r2SCAN ΔSCF on r2SCAN+rVV10 geometries predicts that a surface Zn atom (bonded to 3 O, and to Cl of the adsorbate; 2.7 Å below the adsorbate-free surface's top heavy atom) beside intact adsorbed BCl3 on bare, unpassivated amorphous InGaZnO4 (coverage 0.86 per nm²) (remark: its lab check passed, but had no case like this; one small patch, and a learned potential made the glass; partly dissociated, with a bond stretched by over 18%; at best metastable, as a reacted form is lower) has a Zn 2p3/2 BE shift from the substrate signal of 0.23 eV, an initial-state Zn 2p3/2 chemical shift referenced to the substrate signal of 0.18 eV and a final-state (screening) contribution to the Zn 2p3/2 binding energy shift from the substrate line of 0.05 eV.